Simulation summary

[DFT-r2SCAN] tetragonal BaTiO3 (P4mm, #99), Nb on the Ti site (remark: the perfect host is probably unstable at 0 K): Bader charge on Nb for defect charge state q = +1 = 2.82 e
[DFT-HSE06] Nb on Mo's site beside O on S's site in free-standing monolayer 2H-MoS2 (remark: such sites, shapes and spins missed their lab check): Bader charge on Nb (q = 0) = 1.87 e, nearest-neighbour O–Nb distance in charge state 0 = 2.01 Å, Bader charge on O (q = 0) = -1.12 e, overall spin moment when the charge is -1 = 0.0 μB, nearest-neighbour Nb–O distance in charge state -1 = 2.06 Å, Bader charge on Nb (q = -1) = 1.84 e
[DFT-r2SCAN] ferroelectric orthorhombic ZrO2, Nb on the Zr site: Bader charge on Nb for defect charge state q = +1 = 2.89 e, Bader charge on Nb for defect charge state q = 0 = 2.54 e, Bader charge on Nb for defect charge state q = -1 = 2.15 e
[DFT-r2SCAN] α-TeO2, Nb on the Te site: Bader charge on Nb for defect charge state q = +1 = 2.79 e, Bader charge on Nb for defect charge state q = -1 = 2.81 e
[DFT-r2SCAN] ZnInGaO4 (R3m, #160), Nb on the Zn site: Bader charge on Nb for defect charge state q = +3 = 2.78 e
[DFT-r2SCAN] bixbyite In2O3, Nb on the In site, Wyckoff position 24d, coordinated by 6 O at an average distance of 2.19 Å: Bader charge on Nb for defect charge state q = +2 = 2.86 e